We ran DFT (r2SCAN) on a neutral thallium monovacancy (V<sub>Tl</sub>) (4-fold site) in monoclinic CO<sub>3</sub>Tl<sub>2</sub> (C2/m) (36-atom cell) and found that its total magnetization of the cell is 1 μ_B and its largest on-site spin moment is 0.221 μ_B.